First-principles data

[r²SCAN] alpha-cristobalite GeO2 (space group P41212), Ir incorporated on the Ge sublattice (Ir_Ge), 1 in 8: lattice parameter along the a axis = 5.038 angstrom, c-axis lattice parameter = 7.583 angstrom, average distance from the dopant site to its 4 nearest neighbors = 1.895 angstrom, ΔV/V (per-atom volumes) = 6.132 %
[r²SCAN] Ga3Al2BAs6 (space group P1), Hg substituting for Al (site 1 of 2), 1 in 4: lattice parameter along the a axis = 3.902 angstrom, b-axis lattice constant = 6.798 angstrom, c-axis lattice parameter = 10.46 angstrom, average distance from the dopant site to its 4 nearest neighbors = 2.589 angstrom, ΔV/V (per-atom volumes) = 1.403 %